Calculated properties

| Compound | Space group | Theory | Result |
|---|---|---|---|
| NbOI2Cl | C2, no. 5 | r2SCAN with spin–orbit coupling | spin splitting ΔE_VB 58 meV; linear spin-splitting coefficient for holes 0.38 eV Å; conduction-band spin splitting 28 meV; CB spin-splitting coefficient α 0.10 eV Å |
| Cs3RbZn2Ge2 | Pm | r2SCAN with spin–orbit coupling | spin splitting ΔE_VB 0.00 meV; linear spin-splitting coefficient for holes 0.05 eV Å; conduction-band spin splitting 0.00 meV |
| Rb5AgO2(CO3) | Pmm2, no. 25 | r2SCAN with spin–orbit coupling | spin splitting ΔE_VB 0.00 meV; conduction-band spin splitting 0.00 meV |
| Ca2MgWN4 | Pmn21 | r2SCAN with spin–orbit coupling | spin splitting ΔE_VB 0.00 meV; conduction-band spin splitting 23 meV |
| C20H15BrO3S | P21 | r2SCAN with spin–orbit coupling | spin splitting ΔE_VB 0.00 meV; conduction-band spin splitting 0.00 meV |
| LiBiB2O5 | C2/c, no. 15 | r2SCAN with spin–orbit coupling | spin splitting ΔE_VB 0.00 meV; linear spin-splitting coefficient for holes 0.00 eV Å; conduction-band spin splitting 0.00 meV; CB spin-splitting coefficient α 0.00 eV Å |
| M-antimony(III) oxyfluoride | - | r2SCAN with spin–orbit coupling | spin splitting ΔE_VB 0.00 meV; linear spin-splitting coefficient for holes 0.00 eV Å; conduction-band spin splitting 0.00 meV; CB spin-splitting coefficient α 0.00 eV Å |
| C12H14BiBr5N2 | P21, no. 4 | r2SCAN with spin–orbit coupling | spin splitting ΔE_VB 0.00 meV; conduction-band spin splitting 6 meV |
| Rb6MgCl8 | Fm-3m, no. 225 | r2SCAN with spin–orbit coupling | spin splitting ΔE_VB 0.00 meV; linear spin-splitting coefficient for holes 0.00 eV Å; conduction-band spin splitting 0.00 meV; CB spin-splitting coefficient α 0.00 eV Å |
| Ra3In2O5F2 | I4/mmm, no. 139 | r2SCAN with spin–orbit coupling | spin splitting ΔE_VB 0.00 meV; linear spin-splitting coefficient for holes 0.00 eV Å; conduction-band spin splitting 0.00 meV; CB spin-splitting coefficient α 0.00 eV Å |
| Ba2La2ZnW2O12 | R-3, no. 148 | r2SCAN with spin–orbit coupling | spin splitting ΔE_VB 0.00 meV; linear spin-splitting coefficient for holes 0.00 eV Å; conduction-band spin splitting 0.00 meV; CB spin-splitting coefficient α 0.00 eV Å |
| SrCdB2O5 | C2/c, no. 15 | r2SCAN with spin–orbit coupling | spin splitting ΔE_VB 0.00 meV; linear spin-splitting coefficient for holes 0.00 eV Å; conduction-band spin splitting 0.00 meV; CB spin-splitting coefficient α 0.00 eV Å |